Calculated properties

GdPtAl2 [Cmcm]
functional: r2SCAN
remark: the magnetic order is undecided
largest atom-resolved magnetic moment: 7.10 Bohr magnetons
μ_0M_s: 0.00 T
absolute value of the spin polarization at EF: 0.0 %
energy change from FM to the most stable non-FM ordering: -1 meV per magnetic atom

tetragonal Fe₈V₄Y [#139]
functional: r2SCAN
largest atom-resolved magnetic moment: 2.57 Bohr magnetons
μ_0M_s: 0.73 T
absolute value of the spin polarization at EF: 46 %

orthorhombic VMnSe₂ [#58]
functional: r2SCAN
largest atom-resolved magnetic moment: 4.30 Bohr magnetons
μ_0M_s: 0.00 T
energy change from FM to the most stable non-FM ordering: -156.7 meV per magnetic atom

monoclinic NiCs₂O₃ [#12]
functional: r²SCAN+U
largest atom-resolved magnetic moment: 1.93 Bohr magnetons
μ_0M_s: 0.00 T
energy change from FM to the most stable non-FM ordering: -3 meV per magnetic atom

monoclinic Sc₇Cl₁₀ [#12]
functional: r2SCAN
largest atom-resolved magnetic moment: 0.25 Bohr magnetons
μ_0M_s: 0.00 T
absolute value of the spin polarization at EF: 0.0 %
energy change from FM to the most stable non-FM ordering: -20 meV per magnetic atom

orthorhombic V₂Br₅Cl [#43]
functional: r²SCAN+U+rVV10
largest atom-resolved magnetic moment: 1.82 Bohr magnetons
μ_0M_s: 0.00 T
energy change from FM to the most stable non-FM ordering: -2 meV per magnetic atom

tetragonal N₂H₈RuCl₆ [#139]
functional: r²SCAN+rVV10
largest atom-resolved magnetic moment: 1.33 Bohr magnetons
μ_0M_s: 0.00 T

triclinic MoKCl₄ [#2]
functional: r²SCAN+rVV10
largest atom-resolved magnetic moment: 1.99 Bohr magnetons
μ_0M_s: 0.23 T

trigonal FeLiSe₂ [#156]
functional: r2SCAN
largest atom-resolved magnetic moment: 3.51 Bohr magnetons
μ_0M_s: 0.00 T
energy change from FM to the most stable non-FM ordering: -229.5 meV per magnetic atom

monoclinic Mo₂NbNaSe₃ [#11]
functional: r2SCAN
largest atom-resolved magnetic moment: 0.09 Bohr magnetons
μ_0M_s: 0.02 T
absolute value of the spin polarization at EF: 2 %
energy change from FM to the most stable non-FM ordering: 1 meV per magnetic atom

tetragonal Mn₂La₃Si₂H₅ [#139]
functional: r2SCAN
largest atom-resolved magnetic moment: 3.63 Bohr magnetons
μ_0M_s: 0.00 T
absolute value of the spin polarization at EF: 0.0 %
energy change from FM to the most stable non-FM ordering: -303.5 meV per magnetic atom

PdCrO4 [Imma]
functional: r2SCAN
largest atom-resolved magnetic moment: 1.10 Bohr magnetons
μ_0M_s: 0.00 T
energy change from FM to the most stable non-FM ordering: -53.8 meV per magnetic atom